ScPb (Pnma, #62) / HSE06 / bulk modulus: 67 GPa
Rh4Ni5 (I4/mmm, #139) / PET-OMat-S (machine-learned potential) / bulk modulus: 203 GPa
HfCu5Au4 (C2/m, #12) / SevenNet-0 (machine-learned potential) / bulk modulus: 139 GPa
Au2AlGaO4 (R-3m, #166) / r2SCAN / bulk modulus: 187 GPa
MgNi5Sn (P4/mmm), on the lattice of MgPd5Sn / r2SCAN / bulk modulus: 33 GPa
Ag2CoNiAl4 (P4mm, #99), on the lattice of Ru2CoNiAl4 / PBEsol / bulk modulus: 215 GPa
TiO2 (Fd-3m) / PBEsol+D3(BJ) / bulk modulus: 98 GPa [experiment: TiO2 (rutile, P42/mnm): bulk modulus 210.6 GPa (298 K, Reuss value from single-crystal elastic constants)]
CsCrO2 (Fd-3m, #227) / MACE-MPA-0 (machine-learned potential) / bulk modulus: 69 GPa
ScPt5Sb (P4/mmm, #123) / MACE-MPA-0 (machine-learned potential) / bulk modulus: 176 GPa
Nb4CoPt3Si4 (Pm, #6) / MACE-MPA-0 (machine-learned potential) / bulk modulus: 260 GPa
Y3Rh2Au (P4/mmm) / PET-OMat-S (machine-learned potential) / bulk modulus: 98 GPa
CuGaS2 (copper gallium sulfide) (Ima2, #46) / SevenNet-0 (machine-learned potential) / bulk modulus: 67 GPa [experiment: CuGaS2 (chalcopyrite, I-42d): bulk modulus 97 GPa]
RuRh2Al3 (P-3m1, #164) / PBEsol / bulk modulus: 217 GPa
Hf2ZrVO8 (Pmm2, #25) / MACE-MPA-0 (machine-learned potential) / bulk modulus: 113 GPa
Co4CuIn3 (P4/mmm, #123) / PET-OMat-S (machine-learned potential) / bulk modulus: 122 GPa
Ni3Li (Pmm2, #25) / r2SCAN / bulk modulus: 144 GPa
TiTaFeCo (F-43m, #216) / LDA / bulk modulus: 227 GPa
AuScO2 (R-3m, #166), on the lattice of AgScO2 / PBEsol / bulk modulus: 149 GPa
SnGe3Si6 (Imm2, #44) / MACE-MPA-0 (machine-learned potential) / bulk modulus: 72 GPa
Ga5PSb4 (I-4, #82), at 3 GPa / r2SCAN / bulk modulus: 72 GPa
La2PtAu (Pmc21, #26) / PET-OMat-S (machine-learned potential) / bulk modulus: 75 GPa
Zr2FeAu (Pmc21, #26) / PET-OMat-S (machine-learned potential) / bulk modulus: 122 GPa
InB4N5 (Imm2) / PET-MAD-S 1.6 (machine-learned potential) / bulk modulus: 307 GPa
Ag2MgSiSeTe3 (Cm, #8) / PET-MAD-S 1.6+D3(BJ) (machine-learned potential) / bulk modulus: 47 GPa